First-principles data

Task: estimate the DFT-r2SCAN result for beta-SrBr2 in Fm-3m.
Answer: formation energy from the elements -2.4 eV per atom
In experiments on SrBr2 (P4/n), the formation enthalpy is -715.9 kJ/mol (298 K).

Q: What does DFT-r2SCAN give for a neutral selenium vacancy defect in LiCu3TiSe4 in P-43m (selenium-rich environment)?
A: The defect formation energy is 4.1 eV.

Q: What does DFT-r2SCAN give for LuZrF7 in P21212?
A: The volume is 14 Å3/atom.

Q: What does DFT-r2SCAN give for SrNi2 in Fd-3m?
A: The largest atomic magnetic moment is 0.16 μ_B, the net magnetization is 0.06 T, the magnitude of the spin polarisation of the Fermi-level density of states is 10 % and the FM stabilisation energy against the most favourable competing order is 1 meV per magnetic atom.

Q: What does DFT-r2SCAN give for PbThF6 in P-6m2?
A: The volume is 14 Å3/atom.

Task: estimate the DFT-r2SCAN result for double perovskite La2MgZrO6.
Answer: formation energy from the elements -3.6 eV per atom

Q: What does r²SCAN+rVV10 give for LaPt3S4 in Pm-3n?
A: The volume is 19 Å3/atom.

Task: estimate the r²SCAN (on a learned potential's structures, which DFT didn't relax again where its forces were small, with any size correction from that potential's own relaxations) result for Li3N in P6/mmm (ion: Li, by: vacancy, directions: 3).
Answer: activation barrier for lithium vacancy migration in three dimensions 0.65 eV